DFT results

Calculations on the gas-phase reaction Mg(iPr)2 → Mg(iPr) + iPr with a collision-limit estimate on r2SCAN-D4//PBE0-D3(BJ) (remark: not checked against measurements) yield a log10 k_∞ (s⁻¹), upper bound, 200 °C of 0.3, a log10 k_∞ (s⁻¹), upper bound, 300 °C of 3.6 and a log10 k_∞ (s⁻¹), upper bound, 400 °C of 6.0. With a collision-limit estimate on r2SCAN-D4//PBE0-D3(BJ), we obtain for the gas-phase reaction SbCl2(OMe) → SbCl2 + OMe (remark: not checked against measurements) a log10 k_∞ (s⁻¹), upper bound, 200 °C of -12.8, a log10 k_∞ (s⁻¹), upper bound, 300 °C of -7.3 and a log10 k_∞ (s⁻¹), upper bound, 400 °C of -3.5. With a collision-limit estimate on ωB97M(2)//PBE0-D3(BJ), we obtain for the gas-phase reaction TeHPh → TeH + Ph (remark: not checked against measurements; spin-orbit coupling is treated only roughly) a log10 k_∞ (s⁻¹), upper bound, 200 °C of -12.7, a log10 k_∞ (s⁻¹), upper bound, 300 °C of -7.5 and a log10 k_∞ (s⁻¹), upper bound, 400 °C of -3.8. Calculations on the gas-phase reaction Zr(NCO)(OMe)3 → Zr(OMe)3 + NCO with a collision-limit estimate on ωB97M-V//PBE0-D3(BJ) (remark: not checked against measurements) yield a log10 k_∞ (s⁻¹), upper bound, 200 °C of -36.3, a log10 k_∞ (s⁻¹), upper bound, 300 °C of -26.6 and a log10 k_∞ (s⁻¹), upper bound, 400 °C of -19.7. With a collision-limit estimate on CCSD(T)//PBE0-D3(BJ), we obtain for the gas-phase reaction Zr(NMe2)(OH)3 → Zr(NMe2)(OH)2 + OH (remark: not checked against measurements) a log10 k_∞ (s⁻¹), upper bound, 200 °C of -39.9, a log10 k_∞ (s⁻¹), upper bound, 300 °C of -30.1 and a log10 k_∞ (s⁻¹), upper bound, 400 °C of -23.1. Calculations on the gas-phase reaction [AlMe2(OH)]2 → 2 AlMe2(OH) with a collision-limit estimate on PBE0-D3(BJ) (remark: not checked against measurements) yield a log10 k_∞ (s⁻¹), upper bound, 200 °C of -4.8, a log10 k_∞ (s⁻¹), upper bound, 300 °C of -0.5 and a log10 k_∞ (s⁻¹), upper bound, 400 °C of 2.6. Calculations on the gas-phase reaction ScCl2Br → ScCl2 + Br with a collision-limit estimate on ωB97M(2)//PBE0-D3(BJ) (remark: not checked against measurements) yield a log10 k_∞ (s⁻¹), upper bound, 200 °C of -31.1, a log10 k_∞ (s⁻¹), upper bound, 300 °C of -22.8 and a log10 k_∞ (s⁻¹), upper bound, 400 °C of -17.0. With a collision-limit estimate on CCSD(T)//PBE0-D3(BJ), we obtain for the gas-phase reaction SbMe2(iPr) → SbMe2 + iPr (remark: not checked against measurements) a log10 k_∞ (s⁻¹), upper bound, 200 °C of -5.5, a log10 k_∞ (s⁻¹), upper bound, 300 °C of -1.1 and a log10 k_∞ (s⁻¹), upper bound, 400 °C of 2.0. With a collision-limit estimate on CCSD(T)//PBE0-D3(BJ), we obtain for the gas-phase reaction TaH3 → TaH2 + H (remark: not checked against measurements; spin-orbit coupling is treated only roughly; the program warned about an electronic state) a log10 k_∞ (s⁻¹), upper bound, 200 °C of -18.4, a log10 k_∞ (s⁻¹), upper bound, 300 °C of -12.3 and a log10 k_∞ (s⁻¹), upper bound, 400 °C of -8.1. With a collision-limit estimate on ωB97M-V//PBE0-D3(BJ), we obtain for the gas-phase reaction AlBr2 → AlBr + Br (remark: not checked against measurements) a log10 k_∞ (s⁻¹), upper bound, 200 °C of -7.7, a log10 k_∞ (s⁻¹), upper bound, 300 °C of -3.7 and a log10 k_∞ (s⁻¹), upper bound, 400 °C of -0.9. With a collision-limit estimate on r2SCAN-D4//PBE0-D3(BJ), we obtain for the gas-phase reaction [Zn(NHtBu)2]2 → 2 Zn(NHtBu)2 (remark: not checked against measurements) a log10 k_∞ (s⁻¹), upper bound, 200 °C of 4.3, a log10 k_∞ (s⁻¹), upper bound, 300 °C of 7.3 and a log10 k_∞ (s⁻¹), upper bound, 400 °C of 9.4. Calculations on the gas-phase reaction As(tBu)Cl2 → AsCl2 + tBu with a collision-limit estimate on ωB97M(2)//PBE0-D3(BJ) (remark: not checked against measurements) yield a log10 k_∞ (s⁻¹), upper bound, 200 °C of -7.8, a log10 k_∞ (s⁻¹), upper bound, 300 °C of -3.0 and a log10 k_∞ (s⁻¹), upper bound, 400 °C of 0.4.